Computed values

Compound, Symmetry, Case, Theory, Remark, Result
NaSrVF6, "P312, trigonal", "neutral interstitial Na (Na_i), 27-atom cell, μi = μi(pure element)", SOGGA, doubtful: it includes the strain energy of another functional's geometry, defect formation energy -0.64 eV
CoCuAl4, "P3m1, trigonal", "Ga at the Al position (GaAl) (next to 9 Al and 3 Cu), 1 of 16 replaced", MS-PBEl, -, density of states within about 0.4 eV of the Fermi level 0.406 states/eV per atom; spin polarisation near the Fermi level -18.31 %; net spin moment of the cell 3.256 μB; largest spin moment on one atom 0.917 μB
Hf8Sn, "I4/mmm, tetragonal", "(100)-oriented surface, 9.5 Å thick film", vdW-DF-C09, doubtful: it includes the strain energy of another functional's geometry, surface energy 2.45 J/m²
Fe2Co3, -, "film, in (0001) orientation,, t_film ≈ 10 Å, surface ∥ parent {111}_cubic, outermost Fe → Ru", LDA, -, density of states within about 0.2 eV of the Fermi level 1.487 states/eV per atom; spin polarisation near the Fermi level -4.51 %; largest spin moment on one atom 1.144 μB